## Mg segregant at the Ta-terminated Rh(111)/WC-type TaN(0001) coincidence interface, most stable site, one solute atom per 1.00 nm², matched at 16:13 surface cells, rotated by 13.9°, TaN strained by 1.5% and 1.5%
DFT-r2SCAN results
remark: an idealized interface, with no sites tried inside the TaN
shortest Mg–Rh interatomic distance involving the solute: 2.66 Å
Bader partial charge of the Mg impurity atom: 1.61 e
magnesium solute atomic volume from Voronoi analysis: 14.4 Å^3

## WZ Al0.67Sc0.33N(0001) between (0001)-oriented ruthenium plates with no voltage across them, 8 cation planes thick, ordered alloy with zigzag chains of the rarer cation, hcp Ru strained to fit the film, abrupt single-domain model, with 1/3 N added for each outermost cation at its top interface, polarized away from the top interface
PBEsol with a finer k-mesh on r2SCAN+rVV10 geometries results
remark: not checked against measurements; includes any change in the interface's reconstruction
uncorrected E_form relative to the stoichiometric interface, with the nitrogen chemical potential set by N2 at 0 K: 0.77 eV per N added

## In-Ga-O in the amorphous phase (In:Ga at. ratio 1:5), In atom (with a share of the trapped electrons; neighbours O at 2.18, 2.19, 2.19, 2.21 and 2.53 Å; nearest metal In at 2.86 Å; 3.7 Å from the defect) at interstitial H (charge -1; as a hydroxyl; nearest metals Ga at 2.5 Å, Ga at 2.6 Å, Ga at 2.8 Å, Ga at 3.0 Å and Ga at 3.2 Å)
DFT-r2SCAN results
remark: a learned potential made the glass; metals trap two of the electrons, and in HSE06 such forms are almost never as stable as charge +1; includes a lasting rearrangement of the glass
change in atomic-sphere s occupancy Δns (same atom, with the defect minus without): 0.07

## hydroxylated α-Al2O3(0001) slab bearing 15.3 bridging OH per square nanometer of surface, band of the Al-O stretch of OH bonded to two Al (mixed with the Al-O stretch of OH bonded to two Al and Ru; one mode per cell) at the reacting site after the step O-H* + Ru(EtCp)2 → O-Ru(EtCp)* + EtCpH, 1.4 nm² cell
r2SCAN+rVV10 results
remark: not checked against measurements; the product may have lower forms; less sure, as it couples to atoms that were held
infrared band strength per cell for out-of-plane polarisation: 0.0 km/mol

## amorphous In-Ga-Zn oxide (In:Ga:Zn = 10:1:1), In atom (with a share of the trapped electrons; neighbours O at 2.15, 2.16, 2.26 and 2.28 Å; nearest metal In at 3.10 Å; 4.09 Å from the defect) at interstitial H (charge -1; as a hydroxyl; nearest metals In at 2.7 Å, In at 2.8 Å, Zn at 2.9 Å, In at 3.2 Å and In at 3.3 Å)
DFT-r2SCAN results
remark: not checked against measurements; a learned potential made the glass; it may ionize in a larger cell; metals trap two of the electrons, and in HSE06 such forms are almost never as stable as charge +1; without the cell's charged background, about 0.2 eV higher per unit of positive charge; with the core hole its sign may differ
initial-state In 1s core-level binding energy shift relative to the In average in the defect-free film: 0.54 eV
ΔEB(In 1s, initial state) with respect to the same site in the defect-free cell: 0.54 eV

## O-modified Ru(0001) (11.9 O nm⁻² added to the bare surface), recoil ejection of RuO from the surface, kick along the outward normal to the group RuO as a whole with ligands that it shared with its neighbours, which has 9 Ru-Ru, 2 Ru-O and 2 O-Ru bonds to the surface and whose Ru lies 1.20 Å below the highest atom, 0.76 nm² cell at 0 K
r2SCAN+rVV10 on r2SCAN geometries results
remark: the same calculation in r2SCAN missed its lab check on differences between elements' cohesive energies
ΔE for removal of neutral RuO to infinity (all atoms frozen): 10.61 eV

## 4H-SiC, complex of Sc at the Si position and an interstitial H atom, in its lowest form at each charge
DFT-r2SCAN results
remark: not checked against measurements
lowest eigenvalue of the elastic dipole tensor in charge state 0 (positive for lattice expansion): 11.8 eV
second-largest principal component of the elastic dipole tensor for charge state 0 (positive if the defect expands the lattice): 16.8 eV
largest eigenvalue of the defect force-dipole tensor at charge 0 (positive when the defect expands the lattice): 18.2 eV

## XeF2 adsorbed on bare hexagonal La2O3(0001), coverage 0.83 per nm², intact
r2SCAN+rVV10 results
remark: at best metastable, as a reacted form is lower in r2SCAN+rVV10
net charge of the adsorbed species by Bader partitioning: -0.04 e
ΔE_vac on adsorption: -0.06 eV

## amorphous InGaZnO_x (In/Ga/Zn molar ratio 2/1/3), O atom (bonded to 2 In and 2 Zn; 2.80 Å from the defect) at an O vacancy (charge 0; the missing O was bonded to 2 In, 1 Ga and 1 Zn; nearest metals In at 2.3 Å, In at 2.4 Å, Zn at 2.5 Å, Ga at 3.0 Å and Zn at 3.2 Å)
LAK on r2SCAN geometries results
remark: such values missed their lab check; a learned potential made the glass
¹⁷O C_Q: 2.47 MHz

## tetragonal (P42/nmc) ZrO2 with Gd on 12.5% of the cation sites and compensating vacancies on 3.12% of the O sites, clamped to the polar phase's (001) plane at +2% biaxial strain, in its own lowest orientation, one quasi-random Zr28Gd4O62 cell
DFT-r2SCAN results
remark: the same calculation in r2SCAN+rVV10 missed its lab check; a more distorted form of the stress-free polar phase is lower; the tetragonal cell is distorted, and is tetragonal only on average
energy referenced to the polar Pca21 film: -30.1 meV per formula unit

## RhAl (space group Pm-3m), Zr at the Rh position
PBEsol on r2SCAN geometries results
remark: not checked against measurements; may not be converged with the cell's size
defect formation energy of dissolved Zr, chemical potentials fixed by bulk Zr and bulk Rh: 3.19 eV

## TaN (space group P-62m), Rh on N's site, rich limits set by the pure elements or spontaneous vacancies, ignoring other compounds
DFT-r2SCAN results
remark: not checked against measurements; may not be converged with the cell's size
solution energy of Rh under Ta-rich conditions, relative to bulk Rh: 4.94 eV
solution energy of Rh under N-rich conditions, relative to bulk Rh: 7.64 eV

## the reaction SiH2I2* → SiH2I* + I* on Si-terminated NbSi2(10-12) precovered with 5.2 I per nm², 1.53 nm² cell
rev-vdW-DF2 results
remark: this method missed its lab check on clean surfaces' barriers; a lower path, on which other bonds change too, may exist
Ea,app (from the gas-phase reactant): 0.38 eV

## tetragonal rutile SnO2, P at the O position, net spin 1 μB at charge +4 and 0 μB at charge +3
HISS results
remark: it has rearranged away from the named sites; one charge is never the lowest (negative U); the same atoms are lower as another defect; an unsure charge correction; such values missed their lab check
vertical photoionisation energy for electron release from charge state +3: 1.65 eV
photon energy of vertical emission on hole capture at charge +3, if radiative: 2.40 eV

## amorphous In-Ga-Zn oxide (In:Ga:Zn = 2:3:1), Ga atom (bonded to 4 O at 1.84 to 1.87 Å), defect-free, quenched sample 4
LAK on r2SCAN geometries results
remark: such values missed their lab check; a learned potential made the glass
⁷¹Ga quadrupole coupling C_Q (eQV_zz/h): 7.9 MHz

## overall reaction W(CH3)6(g) + 3 N2H4(g) → W(s) + 6 HCN(g) + 12 H2(g)
ωB97M(2) with measured sublimation enthalpies results
remark: the same calculation in ωB97M-V missed its lab check
ΔH_298K for the reaction: 3.23 eV

## wurtzite GaN (space group P63mc), Li on Ga's site next to Si on Ga's site, in its lowest form at each charge
DFT-r2SCAN results
remark: not checked against measurements
lowest eigenvalue of the elastic dipole tensor in charge state 0 (positive for lattice expansion): -7.5 eV
second-largest principal component of the elastic dipole tensor for charge state 0 (positive if the defect expands the lattice): -3.3 eV
largest eigenvalue of the defect force-dipole tensor at charge 0 (positive when the defect expands the lattice): -2.9 eV

## amorphous InGaZnO_x (In/Ga/Zn molar ratio 4/1/1), O atom (bonded to 2 In and 1 Zn; 2.95 Å from the defect) at an O vacancy with one H 4.0 Å away (charge -1; as H on metal; the missing O was bonded to 4 In; the metals nearest to the vacant site are In at 1.7 Å, In at 1.9 Å, In at 2.0 Å, Zn at 3.7 Å and Ga at 3.8 Å)
DFT-r2SCAN results
remark: not checked against measurements; a learned potential made the glass; metals trap two of the electrons, and in HSE06 such forms are almost never as stable as charge +1; without the cell's charged background, about 0.2 eV higher per unit of positive charge; with the core hole its sign may differ
initial-state O 1s core-level binding energy shift relative to the O average in the defect-free film: -0.28 eV
ΔEB(O 1s, initial state) with respect to the same site in the defect-free cell: 0.04 eV

## C diffusion along the coincidence interface of Ir(111) with N-terminated WC-type TaN(0001), matched at 16:13 surface cells, rotated by 13.9°, TaN strained by 2.7% and 2.7%
DFT-PBEsol results
remark: the same calculation in r2SCAN missed its lab check; an idealized interface
segregation energy relative to the most stable site in bulk Ir (negative = favourable): -1.66 eV

## In-Zn-O in the amorphous phase (In:Zn at. ratio 1:5), Zn atom (bonded to 4 O and 1 H; to 4 O without the defect; 1.87 Å from the defect) at interstitial H (charge -1; as H on metal; nearest metals Zn at 1.6 Å, Zn at 1.9 Å, Zn at 2.1 Å, Zn at 3.0 Å and Zn at 3.1 Å)
HSE06 on r2SCAN geometries results
remark: such values missed their lab check; a learned potential made the glass; usually not the lowest form at this charge; the sign means little, as η is near 1
QCC C_Q for Zn-67: -15.8 MHz

## hydroxylated α-cristobalite SiO2(101) (4.9 OH/nm², single silanols), etch step (*NH)SiF(CH3)2 + H2O(g) → *NH2 + SiF(CH3)2(OH)(g) (H2O breaking the last Si-N back bond), 1.63 nm² cell
r2SCAN+rVV10 results
remark: not checked against measurements
reactant adsorption energy (negative if bound): -0.58 eV
reaction energy from separated reactants to separated products: -0.09 eV
energy of the adsorbed products relative to the separated reactants: -0.73 eV
desorption energy E_des of the volatile product: 0.64 eV

## elementary step *SiClI3 → *SiClI2 + *I on tetragonal-phase MoSi2(110) with mixed Mo/Si termination
RPBE//rev-vdW-DF2 results
remark: not checked against measurements
surface reaction energy ΔE, each adsorbate in its own cell: -0.82 eV

## a single Na adatom on bare InAs(110)
transition-state theory on HSE06//r2SCAN+rVV10 with r2SCAN+rVV10's prefactor results
remark: the same calculation in r2SCAN+rVV10 missed its lab check on barriers; the prefactor is assumed, and may be tenfold off
jump rate per path along the easiest diffusion direction at 25 °C: 3.1e+06 s⁻¹
jump rate per path along the easiest diffusion direction at 100 °C: 4.9e+07 s⁻¹
jump rate per path along the easiest diffusion direction at 250 °C: 1.2e+09 s⁻¹
jump rate per path along the easiest diffusion direction at 400 °C: 6.7e+09 s⁻¹

## anatase TiO2 (space group I4_1/amd), Co at the Ti position, charge -2, spin 3/2, about C2 symmetry, nucleus: O with 2 Ti at 1.83 to 1.92 Å and 1 Co at 2.02 Å, 2.02 Å from the atom with the most spin, mean of 2 alike
DFT-HSE06 results
site-projected net spin of p character (PAW sphere): 0.020 electrons